Computed values

With optB88-vdW//r2SCAN+rVV10, we obtain for the reaction Ru(tmm)(CO)3 → Ru(tmm)(CO)2* + CO* (Ru(tmm)(CO)3 = tricarbonyl(trimethylenemethane)ruthenium) at a full inhibitor layer of (dimethylamino)trimethylsilane (bound by SiMe3(NMe2) → SiC5H14N* + ½ H2; 2.0 per nm²) on bare (110) face of tungsten (A = 1.48 nm² per cell) (remark: not checked against measurements; the inhibitors move aside, over an unknown barrier; the top may be a constrained point on the way into the layer) a ΔETS (vs. separated reactants) of 1.20 eV and a transition-state energy difference between the inhibited and uninhibited surfaces (inhibited − uninhibited, each at its best site) of 5.75 eV.
With LAK, we obtain for AlNbRu₂ (Fm-3m) (DFT-r2SCAN optimised crystal structure) (remark: its Fermi surface is small, so slight doping could change this greatly; it has a gap, or nearly one, in some functional, so may be no metal) a ρ₀λ product (constant mean free path approximation) of 457 ×10⁻¹⁶ Ω m².
With r2SCAN meta-GGA, we obtain for a Zn atom (bonded to 4 O; 3.75 Å from the defect) at interstitial H (charge -1; as a hydroxyl; nearest metals Zn at 2.2 Å, Zn at 2.4 Å, In at 2.8 Å, Ga at 2.9 Å and Zn at 3.1 Å) in InGaZnO₄ with an amorphous structure (remark: such values missed their lab check; a learned potential made the glass; metals trap two of the electrons, and in HSE06 such forms are almost never as stable as charge +1; includes a lasting rearrangement of the glass) a ⁶⁷Zn NMR quadrupolar coupling parameter C_Q of 22.7 MHz and an EFG asymmetry parameter η of 0.63.
With HSE06 on r2SCAN geometries, we obtain for an O atom (bonded to 4 In; 2.60 Å from the defect) at an O vacancy holding one H (charge +1; as H on metal; the missing O was bonded to 4 In; nearest metals In at 2.2 Å, In at 2.2 Å, In at 2.5 Å, In at 3.1 Å and Zn at 3.4 Å) in a-In–Ga–Zn–O with cation ratio In:Ga:Zn = 10:1:1 (remark: such values missed their lab check; a learned potential made the glass; the sign means little, as η is near 1) a C_Q(¹⁷O) of 1.32 MHz.
Calculations on interstitial N in wurtzite GaN (P63mc) (net spin 2 μB at charge +1 and 1 μB at charge 0) with HSE06 + one-dimensional multiphonon theory (remark: from an extrapolated curve; other routes probably dominate; such values missed their lab check badly, and real capture can be far faster) yield a direct non-radiative multiphonon capture cross-section for electrons at 300 K, defect initially in charge state +1 of 8.2e-16 cm², a direct non-radiative multiphonon capture cross-section for electrons at 150 K, defect initially in charge state +1 of 1.2e-15 cm², a direct non-radiative multiphonon capture cross-section for electrons at 450 K, defect initially in charge state +1 of 6.7e-16 cm², an electron trapping coefficient at 300 K via direct multiphonon emission, trap charge state +1 prior to capture of 2.1e-08 cm³/s and a local Arrhenius activation energy of the electron-capture cross-section σn at about 300 K, trap charge +1 before capture of -0.01 eV.
With r2SCAN meta-GGA, we obtain for an H-occupied O vacancy in amorphous Ga-Zn oxide with Ga:Zn = 1:2 (mean across sites, EF at CBM, reservoirs ½O₂ and ½H₂) (remark: a learned potential made the glass; not checked against measurements; some of its traps are shallow in r2SCAN, and may ionise in a larger cell) an E_form, charge state -1 of 4.62 eV.
With PBEsol (partly with r2SCAN force constants) + T-matrix and Boltzmann transport, we obtain for Ta on Ge's site in zinc-blende GeSi (F-43m) (ordered model, charge -1, 2 unpaired electrons, no free-carrier scattering, 1e20 defects/cm³) (remark: the same calculation in r2SCAN missed its lab check on dopants that give free carriers; leaves out scattering by the defect's spin or reorientation; from a small supercell, whose images affect the defect strongly; the real, disordered material conducts heat much less well) an average defect scattering rate of 0.5 THz phonons from the force-constant difference alone of 0.055 ns⁻¹, an average defect scattering rate of 1 THz phonons from the force-constant difference alone of 0.98 ns⁻¹, an average defect scattering rate of 1.5 THz phonons from the force-constant difference alone of 6.7 ns⁻¹, an average defect scattering rate of 2 THz phonons from the force-constant difference alone of 87 ns⁻¹, an average defect scattering rate of 3 THz phonons from the force-constant difference alone of 90 ns⁻¹ and an average defect scattering rate of 4 THz phonons from the force-constant difference alone of 67 ns⁻¹.
With r2SCAN ΔSCF, we obtain for interstitial Si in beta-Si3N4 (P63/m) (charge +2, atom: Si with 4 N at 2.06 to 2.52 Å and 1 Si at 2.62 Å, part of the defect) (remark: such values missed their lab check; the frozen core may make Si's shifts 10 to 20% too large) a Si 2p BE shift due to initial-state effects, relative to the perfect lattice of 1.69 eV.
With ωB97M-V//r2SCAN+rVV10, we obtain for Me2NNH2 adsorbed on α-cristobalite SiO2(101) with 4.9 single silanols per nm² (not dissociated, surface concentration 0.61E14 cm-2) (remark: the same calculation in r2SCAN+rVV10 missed its lab check) an E_slab+ads − E_slab − E_ads,free of -0.93 eV.
With transition-state theory on r2SCAN+rVV10, we obtain for (1-ethyl-1,4-cyclohexadiene)(ethylbenzene)ruthenium adsorbed on a full inhibitor layer of butanal (bound by butanal → C4H7O* + ½ H2; 5.6 per nm²), less one molecule per cell, on bare TiN(100) (1.78 nm² cell) (remark: not checked against measurements; with estimated vibrations) an Arrhenius desorption activation energy of the intact molecule at 250 °C of 0.64 eV, a lg(A/s⁻¹) for desorption of the undissociated molecule, T = 250 °C of 19.1, a log10 of the first-order rate constant for molecular desorption in s⁻¹ at 150 °C of 11.4 and a log10 of the first-order rate constant for molecular desorption in s⁻¹ at 250 °C of 12.9.
Calculations on the reaction Ga(CO)2* + 3 F* → Ga vacancy + GaF3(CO)2(g) at a top Ga atom (originally bonded to 3 F and 2 O) on fluorinated β-Ga2O3(010), with 11.6 F per nm² (1.37 nm² cell) with RPBE//r2SCAN+rVV10 (remark: not checked against measurements; a state may be metastable; the surface is metastable, as it has a lower form) yield an energy cost of releasing the etch product from the surface into the gas phase of 1.16 eV.
Calculations on the Al adatom defect in free-standing monolayer phosphorene with rev-vdW-DF2 (remark: not checked against measurements) yield a binding energy of the free neutral atom to the sheet (positive if bound) of 1.99 eV.
Calculations on an O atom (bonded to 1 In and 3 Zn; 3.52 Å from the defect) at an O vacancy holding two H (charge +2; as one H on metal and a hydroxyl; the missing O was bonded to 3 In and 1 Zn; nearest metals Zn at 1.8 Å, In at 2.1 Å, In at 2.4 Å, In at 2.4 Å and Ga at 3.8 Å) in amorphous In-Ga-Zn oxide (In:Ga:Zn = 2:1:1) with r2SCAN meta-GGA (remark: such values missed their lab check; a learned potential made the glass) yield a C_Q(¹⁷O) of 3.77 MHz and an EFG asymmetry parameter η of 0.55.
Calculations on gas-phase ligand exchange between HfF₄ and AlH₃ to form HfHF₃ and AlH₂F with PW6B95-D3(BJ)//ωB97X-D3(BJ) (remark: not checked against measurements) yield a H(products) − H(reactants) at 298 K of 26.2 kJ/mol.
With RPBE ΔSCF on r2SCAN+rVV10 geometries, we obtain for a Cl atom (in Cl3Mo; bonded to Mo, and to Co of the surface; one of 2 alike) of the adsorbed product of the step MoCl4* → MoCl3* + Cl* (earlier: MoCl5 dissociates at its bond to Cl) on bare Co(0001) (coverage 1.19 per nm²) (remark: its lab check passed, but had no case like this; the product may have lower forms) a BE(Cl 2p3/2) relative to the Fermi edge with single-line experimental calibration of 198.55 eV.
Calculations on CH₃CH* on Ru(10-15) with optB88-vdW//rev-vdW-DF2 (remark: the same calculation in rev-vdW-DF2 missed its lab check) yield an E_f (vs. CH₄(g), H₂(g)) of 0.89 eV.